First-principles data

rev-vdW-DF2 gives the reaction SiHCl3* → SiHCl2* + Cl* on Si-terminated tetragonal MoSi2(112) precovered with 14.5 F per nm² (1.24 nm² cell) (remark: the layer has a lower arrangement that the search missed; the surface itself rearranges; the layer rearranges into a higher form than its reference, and a lower one may exist; may include a further rebuilding of the surface) a chlorine-silicon distance in the activated complex (bond being broken) of 2.52 Å, an imaginary frequency of the transition state (magnitude, rigid slab) of 193 cm^-1, a net adsorbate charge at the transition state from Bader analysis of -0.14 e and a zero-point energy correction to the forward activation energy of -0.03 eV.
rev-vdW-DF2 predicts that the formation of cyclo[CH(Si)CHCHCHCH]* and Cl* from cyclo[CH(SiCl)CHCHCHCH]* on the Sc/Si-terminated ScSi(010) slab (bulk axes c < a < b) has a chlorine-silicon distance in the activated complex (bond being broken) of 2.62 Å, an imaginary frequency of the transition state (magnitude, rigid slab) of 76 cm^-1, a net adsorbate charge at the transition state from Bader analysis of -1.16 e and a zero-point energy correction to the forward activation energy of -0.01 eV.